| formula | case | functional | remark | result |
|---|---|---|---|---|
| hydrogen-terminated Si(111) surface with one H atom bonded to each topmost Si | reaction Si-H* + AlMe3 → Si-AlMe2* + CH4 (ligand exchange on a hydrogen-ended surface), lateral cell size 1.15 nm² | r2SCAN+rVV10 | - | ZPVE correction to ΔE‡ referenced to the adsorbed reactants 0.01 eV; ZPE(TS) − ZPE(separated reactants) 0.04 eV; change in zero-point energy upon adsorption, before any reaction 0.02 eV; ΔZPE (separated reactants → separated products) 0.09 eV |
| hydroxylated α-cristobalite SiO2(101) with 4.9 single silanols per nm² | reaction B-O-H* + HfCl4 → B-O-HfCl3* + HCl (next cycle's ligand exchange; following O-H* + BCl3 → O-BCl2* + HCl and then O-BCl2* + H2O → O-BCl(OH)* + HCl and then O-BCl(OH)* + H2O → O-B(OH)2* + HCl; the grafted B is bonded to one O of the surface), lateral cell area of 1.63 nm² | r2SCAN+rVV10 | - | zero-point vibrational contribution to the activation energy out of the adsorbed precursor state -0.15 eV; ZPE correction to the apparent activation barrier, measured from the separated reactants -0.14 eV; ZPE(adsorbed state before reaction) − ZPE(separated reactants) 0.01 eV; ΔZPE of reaction (separated reactants → separated products) -0.15 eV |
| OH/H-terminated Si0.5Ge0.5(100) (OH on Si and H on Ge in each dimer, alternating sides of the row) | etch step (*Ge)(*GeH)(*Si)Si(OH) + H2O(g) + H2O(g) → (*Ge)(*Si)Si(OH)2 + *GeH2 + H2O(g) (H2O breaking the Si-Ge dimer bond, with a second H2O as the proton's relay), reacting Si initially bonded to O (1.66 Å), Si (2.36 Å), Ge (2.40 Å) and Ge (2.46 Å), breaking the 2.46 Å bond, cell area 1.22 nm² | r2SCAN+rVV10 | one random arrangement of the alloy | barrier ZPE correction (referenced to the adsorbed initial state) -0.05 eV; change in zero-point energy from the separated reactants to the transition state 0.13 eV; vibrational zero-point term in the energy of co-adsorption of both unreacted molecules 0.18 eV; ΔZPE of reaction (isolated reactants to isolated products) 0.00 eV |
| anatase-TiO2 (101) surface without adsorbates | reaction MoO2Cl* → MoO2* + Cl* (further dissociation; following MoO2Cl2 → MoO2Cl* + Cl*; the grafted Mo is bonded to two O of the surface), lateral cell area of 1.16 nm² | r2SCAN+rVV10 | - | ΔZPE‡ -0.01 eV; ZPE correction to the reaction energy 0.00 eV |
| hydroxyl-terminated hexagonal La2O3(0001) with a surface OH density of 10.0 nm⁻² | reaction O-H* + O-Hf(NMe2)3* → (O)2Hf(NMe2)2* + HNMe2 (later ligand exchange; following O-H* + Hf(NMe2)4 → O-Hf(NMe2)3* + HNMe2; the grafted Hf is bonded to one O and two OH of the surface), lateral cell area of 1.20 nm² | r2SCAN+rVV10 | - | ΔZPE‡ -0.10 eV; zero-point vibrational contribution to the energy of reaction to the separated products 0.03 eV |
| Co(0001) + 1.2 Cl nm⁻² (terrace) | etch step *Co + *Cl → CoCl(g) (the Co is an adatom, and takes Cl from the terrace), A = 0.84 nm² per surface cell | r2SCAN+rVV10 | - | zero-point energy correction to the barrier height -0.02 eV |
| β-phase Si3N4(0001) with surface group densities of 6.0 nm⁻² (NH2) and 6.0 nm⁻² (NH) | reaction N-H* + SiI4 → N-SiI3* + HI (first ligand exchange), lateral cell area of 1.50 nm² | r2SCAN+rVV10 | - | zero-point vibrational contribution to the activation energy out of the adsorbed precursor state 0.02 eV; ZPE correction to the apparent activation barrier, measured from the separated reactants 0.03 eV; ZPE(adsorbed state before reaction) − ZPE(separated reactants) 0.01 eV; ΔZPE of reaction (separated reactants → separated products) -0.16 eV |
| hydroxylated wurtzite ZnO(0001), with 5.6 bridging OH per nm² | reaction O-H* + GaMe3 → O-GaMe2* + CH4 (first ligand exchange), 1.08 nm² cell | r2SCAN+rVV10 | a more strongly bound state lies off this path; the polar slab has an unscreened field | zero-point vibrational contribution to the activation energy out of the adsorbed precursor state -0.09 eV; ZPE(adsorbed state before reaction) − ZPE(separated reactants) 0.04 eV |
| hydroxylated MgO(111) bearing 13.1 bridging OH groups per nm² | reaction O-H* + Hf(NMe2)4 → O-Hf(NMe2)3* + HNMe2 (first ligand exchange), lateral cell area of 0.91 nm² | r2SCAN+rVV10 | crowded by its periodic images | zero-point vibrational contribution to the activation energy out of the adsorbed precursor state -0.09 eV; ZPE correction to the apparent activation barrier, measured from the separated reactants -0.10 eV |
| hydroxylated monoclinic HfO2(-111), with 2.3 terminal OH and 2.3 bridging OH per nm² | reaction O-H* + AlMe2(OiPr) → O-AlMe(OiPr)* + CH4 (first ligand exchange), lateral cell size 1.31 nm² | r2SCAN+rVV10 | - | ZPVE correction to ΔE‡ referenced to the adsorbed reactants -0.12 eV; ZPE(TS) − ZPE(separated reactants) -0.04 eV; change in zero-point energy upon adsorption, before any reaction 0.08 eV; ΔZPE (separated reactants → separated products) 0.03 eV |
| diamond(111), with one H on each top C atom | reaction C-H* + SiMe3(NMe2) → C-SiMe3* + HNMe2 (ligand exchange on a hydrogen-ended surface), lateral cell area of 0.88 nm² | r2SCAN+rVV10 | a structure isn't fully relaxed | zero-point vibrational contribution to the activation energy out of the adsorbed precursor state -0.05 eV; ZPE correction to the apparent activation barrier, measured from the separated reactants -0.05 eV |
| Rh(111) + 1.0 Cl nm⁻² (terrace) | etch step *RhCl2 + *Cl → RhCl3(g) (the Rh is an adatom, and takes Cl from the terrace), A = 0.99 nm² per surface cell | r2SCAN+rVV10 | r2SCAN+rVV10's magnetism here may be an artefact | zero-point energy correction to the barrier height -0.01 eV |